{"formula": "B-niobium pentoxide", "sg": "C2/c", "case": "Ta at an interstitial site", "xc": "r2SCAN with HSE06 band edges", "remark": "not converged with the cell's size; a lower state may be missing; spin-orbit coupling matters here, and is left out; a charge may not be stable; less sure for a partly filled d or f shell; the host's gap is unsure; the guest may have taken a host atom's site", "transition level above valence band (+3/+1) [eV]": 3.44, "transition level below conduction band (+3/+1) [eV]": 0.62}
{"formula": "PZT 50/50 (Pb₂ZrTiO₆)", "sg": "R3m", "case": "As at an interstitial site", "xc": "G₀W₀@r2SCAN + r2SCAN relaxation energies", "remark": "a lower state may be missing; a charge may not be stable; the host's gap is unsure; not converged with the cell's size; not checked against measurements", "transition level above valence band (+3/+2) [eV]": 2.42, "transition level above valence band (+2/+1) [eV]": 2.58}
{"formula": "sinoite (disilicon dinitride oxide)", "case": "B atom occupying a N lattice site", "xc": "HSE06 hybrid DFT", "remark": "the host's gap may be too narrow", "transition level above valence band (+4/+2) [eV]": 0.50, "transition level below conduction band (+4/+2) [eV]": 6.10, "transition level above valence band (+2/0) [eV]": 0.70, "transition level below conduction band (+2/0) [eV]": 5.90, "transition level above valence band (0/-1) [eV]": 3.18, "transition level below conduction band (0/-1) [eV]": 3.42}
{"formula": "macedonite (lead titanate)", "case": "Mo atom occupying a Ti lattice site", "xc": "DD-RSH-CAM", "remark": "less sure for a partly filled d or f shell", "transition level above valence band (+2/+1) [eV]": 1.53, "transition level below conduction band (+2/+1) [eV]": 2.35, "transition level above valence band (+1/0) [eV]": 2.48, "transition level below conduction band (+1/0) [eV]": 1.40}
{"formula": "2H-molybdenum disulfide", "case": "Mo vacancy, total magnetization (μB): 0 for q = 0, 1 for q = -1", "xc": "r2SCAN meta-GGA", "remark": "the spin is unsure; may be a broken-symmetry spin state; this method missed its lab check", "transition level above valence band (0/-1) [eV]": 0.01, "transition level below conduction band (0/-1) [eV]": 0.98}
{"formula": "zincblende indium phosphide", "case": "complex formed by H at an interstitial site and a N atom occupying a P lattice site, ground-state configuration in each charge state", "xc": "DD-r2SCAN", "transition level above valence band (+1/0) [eV]": 1.25, "pressure coefficient of the transition level's height above the valence band (+1/0) [meV/GPa]": -10, "pressure coefficient of the transition level's depth below the conduction band (+1/0) [meV/GPa]": 98}
{"formula": "In3AlAs4", "sg": "P-43m", "case": "Mo on Al's site, an ordered alloy", "xc": "HSE06 hybrid DFT", "remark": "spin-orbit coupling matters here, and is left out; less sure for a partly filled d or f shell", "transition level above valence band (+1/0) [eV]": 0.99, "transition level below conduction band (+1/0) [eV]": 0.05}
{"formula": "3C-silicon carbide", "case": "Cu atom occupying a Si lattice site, ground-state configuration in each charge state", "xc": "HSE06 hybrid DFT", "remark": "the spin is unsure; not checked against measurements", "transition level above valence band (0/-1) [eV]": 1.38, "pressure coefficient of the transition level's height above the valence band (0/-1) [meV/GPa]": 3, "pressure coefficient of the transition level's depth below the conduction band (0/-1) [meV/GPa]": -6}
{"formula": "CuAu-ordered GaAlAs₂", "case": "N at an interstitial site, alloy with an ordered atomic arrangement", "xc": "HSE06 hybrid DFT", "remark": "a lower state may be missing; this method missed its lab check", "transition level above valence band (0/-1) [eV]": 0.96, "transition level below conduction band (0/-1) [eV]": 0.88}
{"formula": "alpha-alumina", "sg": "R3̄c", "case": "Bi atom occupying an Al lattice site", "xc": "G₀W₀@r2SCAN + r2SCAN relaxation energies", "remark": "spin-orbit coupling matters here, and is left out; the host's gap may be too narrow; not converged with the cell's size; not checked against measurements", "transition level above valence band (+2/+1) [eV]": 2.95, "transition level above valence band (+1/0) [eV]": 3.35, "transition level above valence band (0/-1) [eV]": 7.94, "transition level above valence band (-1/-2) [eV]": 8.07}
{"formula": "wurtzite beryllium oxide", "case": "complex formed by H at an interstitial site and a F atom occupying an O lattice site, ground-state configuration in each charge state", "xc": "r2SCAN meta-GGA", "remark": "the pair may not be bound; not checked against measurements", "transition level above valence band (+2/0) [eV]": 3.50, "pressure coefficient of the transition level's height above the valence band (+2/0) [meV/GPa]": 1, "pressure coefficient of the transition level's depth below the conduction band (+2/0) [meV/GPa]": 48}
{"formula": "in-layer Ga interstitial in free-standing GaTe monolayer", "xc": "r2SCAN+rVV10 + spin-orbit coupling", "remark": "the same atoms are lower as another defect; one charge is never the lowest in HSE06 (negative U); such values missed their lab check", "transition level above valence band (+1/0) [eV]": 1.08, "transition level below conduction band (+1/0) [eV]": 0.63, "transition level relative to the vacuum level (+1/0) [eV]": -4.33, "transition level above valence band (0/-1) [eV]": 1.09, "transition level below conduction band (0/-1) [eV]": 0.62, "transition level relative to the vacuum level (0/-1) [eV]": -4.32}
{"formula": "wurtzite gallium nitride", "sg": "P6₃mc", "case": "Mo atom occupying a Ga lattice site", "xc": "DD-RSH-CAM", "remark": "less sure for a partly filled d or f shell", "transition level above valence band (+3/+2) [eV]": 1.15, "transition level below conduction band (+3/+2) [eV]": 2.48, "transition level above valence band (+2/+1) [eV]": 1.51, "transition level below conduction band (+2/+1) [eV]": 2.12}
{"formula": "HZO (HfZrO₄)", "sg": "P1̄", "case": "Fe at an interstitial site, alloy with an ordered atomic arrangement", "xc": "DD-RSH-CAM", "remark": "a lower state may be missing; less sure for a partly filled d or f shell; this method missed its lab check", "transition level above valence band (+4/+3) [eV]": 0.96, "transition level below conduction band (+4/+3) [eV]": 5.56, "transition level above valence band (+3/+2) [eV]": 1.91, "transition level below conduction band (+3/+2) [eV]": 4.61, "transition level above valence band (+2/+1) [eV]": 4.83, "transition level below conduction band (+2/+1) [eV]": 1.68}
{"formula": "monoclinic hafnium oxide", "sg": "P2₁/c", "case": "Au atom occupying a Hf lattice site, total magnetization (μB): 1 for q = +2, 0 for q = +1", "xc": "HISS", "remark": "the host itself traps this carrier about as well; this method missed its lab check", "transition level above valence band (+2/+1) [eV]": 0.75, "transition level below conduction band (+2/+1) [eV]": 5.82}
{"formula": "cubic strontium titanate", "sg": "Pm3̄m", "case": "Co atom occupying a Ti lattice site", "xc": "r2SCAN with HSE06 band edges", "remark": "less sure for a partly filled d or f shell; the host's gap is unsure; this method missed its lab check", "transition level above valence band (-1/-2) [eV]": 2.27, "transition level below conduction band (-1/-2) [eV]": 1.06}
{"formula": "Ti on an outer site of S in free-standing monolayer TiS3", "xc": "rev-vdW-DF2", "remark": "such values missed their lab check", "transition level above valence band (+2/+1) [eV]": -0.57, "transition level below conduction band (+2/+1) [eV]": 0.86, "transition level relative to the vacuum level (+2/+1) [eV]": -6.15, "transition level above valence band (+1/0) [eV]": 0.07, "transition level below conduction band (+1/0) [eV]": 0.22, "transition level relative to the vacuum level (+1/0) [eV]": -5.50}
{"formula": "baddeleyite (zirconia)", "case": "complex formed by a native O interstitial and a Cl atom occupying an O lattice site, ground-state configuration in each charge state", "xc": "r2SCAN meta-GGA", "remark": "not checked against measurements", "transition level above valence band (+1/-1) [eV]": 1.34, "pressure coefficient of the transition level's height above the valence band (+1/-1) [meV/GPa]": 14, "pressure coefficient of the transition level's depth below the conduction band (+1/-1) [meV/GPa]": -13}
{"formula": "α-quartz GeO2", "sg": "P3121", "case": "Ru on Ge's site", "xc": "DD-RSH-CAM", "remark": "not converged with the cell's size; less sure for a partly filled d or f shell; the carriers may be the host's own; a charge may not be stable; the host's gap may be too wide", "transition level above valence band (+3/+2) [eV]": 1.31, "transition level below conduction band (+3/+2) [eV]": 7.36}
{"formula": "a-InGaZnO (In:Ga:Zn = 5:1:6) with one O atom replaced by N", "case": "site: O, original bond lengths: O–Zn 2.02 and 2.03 Å, O–In 2.17 and 2.19 Å", "xc": "HSE06 hybrid DFT", "remark": "a learned potential made the glass; not checked against measurements, and a related check on crystals missed; one site in one model", "transition level above valence band (+1/-1) [eV]": 1.75}
{"formula": "Sn on S's site in free-standing monolayer SnS (puckered)", "xc": "r2SCAN+rVV10 + spin-orbit coupling", "remark": "the same atoms are lower as another defect; an unsure charge correction; such values missed their lab check", "transition level above valence band (+2/+1) [eV]": 0.29, "transition level below conduction band (+2/+1) [eV]": 1.49, "transition level relative to the vacuum level (+2/+1) [eV]": -4.67}
{"formula": "GeSi₃", "sg": "P4̄m2", "case": "Mn at an interstitial site, alloy with an ordered atomic arrangement", "xc": "HSE06 hybrid DFT", "remark": "a lower state may be missing; less sure for a partly filled d or f shell; this method missed its lab check", "transition level above valence band (+2/+1) [eV]": 0.37, "transition level below conduction band (+2/+1) [eV]": 0.55}
{"formula": "IGZO (InGaZnO₄)", "sg": "P2/m", "case": "Se atom occupying an O lattice site, cation-ordered structure, O site coordinated by 1 Ga + 3 In, average distance 2.15 Å, total magnetic moment 1 μB for q = +3 and 0 μB for q = +2, metastable configuration for q = +2", "xc": "r2SCAN meta-GGA", "remark": "it has rearranged away from the named sites; one charge is never the lowest (negative U); an unsure charge correction; one charge would lose its carrier to a band; this method missed its lab check", "transition level above valence band (+3/+2) [eV]": -0.36, "transition level below conduction band (+3/+2) [eV]": 2.16}
{"formula": "cubic Y2O3", "sg": "Ia-3", "case": "C on Y's site, on the 24d site with 6 O neighbours at a mean 2.28 Å", "xc": "DD-RSH-CAM", "remark": "a charge may not be stable; the carriers may be the host's own; the host's gap may be too wide; this method missed its lab check", "transition level above valence band (-2/-3) [eV]": 6.55, "transition level below conduction band (-2/-3) [eV]": 0.53}
{"formula": "WO3", "sg": "P21/c", "case": "Zr on W's site", "xc": "r2SCAN with HSE06 band edges", "remark": "less sure for a partly filled d or f shell; the host's gap is unsure", "transition level above valence band (+2/+1) [eV]": 0.76, "transition level below conduction band (+2/+1) [eV]": 2.34}
{"formula": "anatase (titanium dioxide)", "case": "B atom occupying an O lattice site", "xc": "HSE06 + a hydrogenic model with r2SCAN's band mass", "remark": "the host's gap is unsure", "transition level above valence band (+1/0) [eV]": 3.68, "transition level below conduction band (+1/0) [eV]": 0.00}
{"formula": "Al adsorbed on free-standing single-layer GaS", "xc": "rev-vdW-DF2", "remark": "such values missed their lab check", "transition level above valence band (+2/+1) [eV]": -0.93, "transition level below conduction band (+2/+1) [eV]": 3.36, "transition level relative to the vacuum level (+2/+1) [eV]": -7.38, "transition level above valence band (+1/0) [eV]": 1.87, "transition level below conduction band (+1/0) [eV]": 0.56, "transition level relative to the vacuum level (+1/0) [eV]": -4.58}
{"formula": "substitutional Pt on the Se site in freestanding 2H-MoSe₂ monolayer", "xc": "dielectric-dependent range-separated hybrid r2SCAN", "remark": "such values missed their lab check", "transition level above valence band (0/-1) [eV]": 2.10, "transition level below conduction band (0/-1) [eV]": 0.34, "transition level relative to the vacuum level (0/-1) [eV]": -3.89}
{"formula": "α-quartz SiO2", "sg": "P3221", "case": "Mg on Si's site next to a vacancy of O, in its lowest form at each charge", "xc": "HSE06 hybrid DFT", "remark": "its two charges lie on unlike sites or axes; not checked against measurements", "transition level above valence band (-1/-2) [eV]": 5.28, "pressure coefficient of the transition level's height above the valence band (-1/-2) [meV/GPa]": -39, "pressure coefficient of the transition level's depth below the conduction band (-1/-2) [meV/GPa]": 144}
{"formula": "MgO", "sg": "Fm-3m", "case": "interstitial P", "xc": "G₀W₀@r2SCAN + r2SCAN relaxation energies", "remark": "a lower state may be missing; the host's gap may be too narrow; not converged with the cell's size; not checked against measurements", "transition level above valence band (0/-1) [eV]": 4.63}
{"formula": "YAl₃N₄", "sg": "Cm", "case": "Ni atom occupying an Y lattice site, alloy with an ordered atomic arrangement", "xc": "r2SCAN with HSE06 band edges", "remark": "less sure for a partly filled d or f shell; a charge may not be stable; an unsure finite-size correction; the carriers may be the host's own; the host's gap may be too narrow; this method missed its lab check", "transition level above valence band (+4/+3) [eV]": 0.06, "transition level below conduction band (+4/+3) [eV]": 3.65}
{"formula": "a-InGaZnO (In:Ga:Zn = 2:3:1) with one O atom replaced by N", "case": "site: O, original bond lengths: O–Ga 1.95 and 2.12 Å, O–In 2.13 and 2.30 Å", "xc": "r2SCAN meta-GGA", "remark": "a learned potential made the glass; not checked against measurements, and a related check on crystals missed; one site in one model", "transition level above valence band (+1/-1) [eV]": 0.65}